Simulation summary

With HISS, we obtain for a (010) slab of orthorhombic BiVO4 (bismuth vanadate) [Pbcn] (d_slab = 17.8 Å) (remark: doubtful: it includes the strain energy of another functional's geometry) a surface energy σ of 0.24 J/m².

Calculations on Ag substituting for Hf in 1T-HfTe2 [P-3m1] (1 in 9) with r2SCAN+D3(BJ) yield an a of 3.974 Å, a unit cell dimension c of 6.626 Å, a ⟨dNN⟩ (dopant site, 6-fold coordination) of 2.938 Å and a change in cell volume per atom of -2.007 %.

Calculations on a neutral Ga-site vacancy in monoclinic Sr2AgGa [P21/m] (32-atom supercell, referenced to the pure elements) with r2SCAN meta-GGA yield a formation energy of 1.19 eV.

Calculations on a (100) slab of tetragonal CoNiCu [P4/nmm] (d_slab = 6.2 Å) with DFT-LDA yield a work function Φ of 4.44 eV.

With HSE12s, we obtain for monoclinic K4ZnCdPbSn [Cm] a calculated energy band gap of 0.34 eV.

With HSE06 hybrid DFT, we obtain for the (001) surface of CaIrIn2 [Cmcm] (8.0 Å film) a work function Φ of 3.69 eV.

With DFT-LDA, we obtain for Se-site S (site 2 of 3) in monoclinic NiV2Se6 [C2/m] (1 in every 18 substituted) a DOS near EF (about ±0.4 eV) of 0.361 states/eV per atom.

Calculations on In-site Hg in orthorhombic Ta7In [Cmmm] (doped with 16.7% mercury) with r2SCAN meta-GGA yield a DOS near EF (about ±0.4 eV) of 0.804 states/eV per atom.